DFT results

Compound, Case, Functional, Remark, Bond length Hf-H [Å], Shortest bond length Hf-C [Å], Longest bond length Hf-C [Å], Bond length Hf-O (to the surface) [Å], Height above the adsorbate-free surface's top heavy atom [Å]
α-cristobalite SiO2(101) surface with 4.9 single silanol groups per nm², "Hf atom (in C12H15Hf; bonded to H and 10 C, and to O of the surface) of the adsorbed product of the step O-Hf(MeCp)2(OMe)* → O-HfH(MeCp)2* + H2C=O (earlier: Hf(MeCp)2Me(OMe) binds at O-H and loses Me as CH4), adsorbate coverage of 0.61 per nm²", r2SCAN+rVV10, the product may have lower forms, 1.87, 2.45, 2.56, 1.97, 1.9